| Formula | Space group | System | Functional | Remark | M_tot per cell [μ_B] | Largest local magnetic moment (spin contribution) [μ_B] |
|---|---|---|---|---|---|---|
| ilmenite-type CaSnO3 | - | Pt replacing Ca (Pt_Ca), 1 in 6 | r2SCAN+D3(BJ) | - | 2 | 1.327 |
| I6 Sn1 Sr2 | R-3m, #166 | neutral Sn self-interstitial (Sn_i), 36-atom cell | rVV10 | doubtful | 0.221 | 0.095 |